formula & symmetry & case & functional & lattice thermal conductivity within one 100 nm grain (a) [W/(m K)] & lattice thermal conductivity within one 100 nm grain (b) [W/(m K)] & lattice thermal conductivity within one 100 nm grain (c) [W/(m K)] \\
\hline
MnP2S6 & C2 & at 300 K & r2SCAN+rVV10 & 7.9 & 7.6 & 1.8 \\
Bi$_2$NiO$_6$ & #136 & at 300 K & r2SCAN+U & 7.0 & 7.0 & 6.1 \\
Sr6HoSc(BO3)6 & R-3 & at 600 K & DFT-r2SCAN & 0.98 & 0.98 & 1.1 \\
gadolinium scandate & #148 & at 600 K & DFT-r2SCAN & 2.6 & 2.6 & 2.3 \\
sodium aluminum molybdate & #15 & at 300 K & DFT-r2SCAN & 2.3 & 1.5 & 0.98 \\
magnesium tungstate & #15 & at 300 K & r2SCAN+rVV10 & 5.2 & 1.2 & 5.7 \\
manganese chromate & #63 & at 300 K & r2SCAN+U & 6.0 & 3.6 & 4.4 \\
Y4GeTe4 & C2/m & at 300 K & r2SCAN+rVV10 & 2.1 & 4.0 & 2.1 \\
CaYBiSe4 & P2/m & at 300 K & r2SCAN+rVV10 & 2.2 & 3.2 & 1.7 \\
La$_2$ScCrS$_6$ & #14 & at 300 K & DFT-r2SCAN & 1.6 & 2.0 & 2.1 \\
NdCrOSe$_2$ & #12 & at 300 K & DFT-r2SCAN & 3.9 & 6.4 & 3.4 \\
CuIn$_4$AlSe$_8$ & #111 & at 600 K & r2SCAN+rVV10 & 1.1 & 1.1 & 0.81 \\
BaMg3(CO3)4 & R32 & at 600 K & DFT-r2SCAN & 1.6 & 1.6 & 1.2 \\
tephroite (manganese orthosilicate) & - & at 300 K & r2SCAN+U & 1.8 & 3.5 & 3.5 \\
Rb$_2$CuBr$_2$Cl$_2$ & #64 & at 300 K & r2SCAN+rVV10 & 0.43 & 0.84 & 0.87 \\
SrCuSb & #194 & at 600 K & r2SCAN+rVV10 & 2.3 & 2.3 & 1.2 \\